* cubic GaP (gallium phosphide) (F4̄3m), H interstitial at a (110) APB, after sliding sideways from the ideal structure, charge +1, relative to its lowest site in the bulk: HSE06 on r²SCAN geometries (VASP) (remark: not checked against measurements) site energy at 0.0 Å from the fault center with 2 Ga neighbors -0.719 eV
* hexagonal SiC (silicon carbide) (P6₃mc), interstitial helium at a (0001) single Shockley-type stacking fault, (3,1) in Zhdanov notation,, 4H polytype, Zhdanov numbers counted towards the Si face, charge 0, relative to its lowest site in the bulk: PBEsol on rescaled r²SCAN geometries (VASP) (remark: not checked against measurements) relative energy of the site coordinated by 4 Si, 0.3 Å from the fault centre towards the anion-terminated face 0.545 eV, defect site energy at a distance of 2.4 Å from the central plane of the fault in the cation-face direction (coordination: 3 Si, 3 C) -0.009 eV
* Au (Fm-3m), In on Au's site at the intrinsic stacking fault on (111), relative to its site in the bulk: RPBE on rescaled r²SCAN geometries (VASP) (remark: not checked against measurements) relative energy of the site with local hexagonal stacking at a distance of 1.2 Å from the middle of the fault -0.058 eV, E_site at d = 3.6 Å from the fault center (cubic layer) -0.025 eV
* Al (Fm-3m), Ta on Al's site at the intrinsic stacking fault on (111), relative to its site in the bulk: PBEsol on rescaled r²SCAN geometries (VASP) (remark: not checked against measurements; the reference site may not be converged) relative energy of the site with local hexagonal stacking at a distance of 1.2 Å from the middle of the fault -0.060 eV, E_site at d = 3.5 Å from the fault center (cubic layer) 0.031 eV
* Si (Fd-3m), Ge on Si's site at the coherent twin boundary on (111), charge 0, relative to its site in the bulk: PBEsol on rescaled r²SCAN geometries (VASP) (remark: not checked against measurements) relative energy of the site with local hexagonal stacking at a distance of 1.2 Å from the middle of the fault -0.013 eV, E_site at d = 2.0 Å from the fault center (cubic layer) 0.005 eV
* InP (F-43m), Mg on In's site at the coherent twin boundary on (111), a rotation twin, charge -1, relative to its site in the bulk on the polar fault's lower-energy side: PBEsol on rescaled r²SCAN geometries (VASP) (remark: not checked against measurements; uncertain by about 0.005 eV from the potential step across the fault) site energy at 1.3 Å from the fault center toward the anion face (hexagonal stacking) 0.000 eV, site energy at 2.1 Å from the fault center toward the cation face (cubic stacking) 0.012 eV, site energy E_site in cubic (ABC) stacking at a distance of 4.7 Å from the central plane of the fault in the anion-face direction -0.002 eV
* cubic Cu (copper) (Fm3̄m), W impurity on the (100) surface, unreconstructed, with the step along [011], on the vicinal (9 -1 1) surface with terraces 11.4 Å wide, one W per 7.6 Å of step, relative to W in place of a top-layer Cu atom in the terrace's middle: RPBE on rescaled PBEsol geometries (remark: not checked against measurements; relaxed with another moment than this method's) site energy of the solute embedded in the step edge in place of one copper atom 0.27 eV, substitutional site energy at a surface-layer Cu position at the step bottom -0.67 eV, relative energy of the step-bound adatom configuration (additional Cu atom taken at the bulk energy per atom) 0.92 eV, terrace adatom site energy E_site (bulk reference for the extra host Cu atom) 1.61 eV
* Ge (Fd-3m), As on Ge's site at the intrinsic stacking fault on (111), charge 0, with its carrier, as in a heavily doped crystal, relative to its site in the bulk: PBEsol on rescaled r²SCAN geometries (VASP) (remark: not checked against measurements) relative energy of the site with local hexagonal stacking at a distance of 0.4 Å from the middle of the fault -0.033 eV, relative energy of the site with local hexagonal stacking at a distance of 2.9 Å from the middle of the fault -0.023 eV